Simulation summary

At the PET-OMat-S (machine-learned potential) level, Mn4RhPdNi2 (space group Cmmm) (at 10 GPa) shows a volume per atom of 11 Å³ per atom.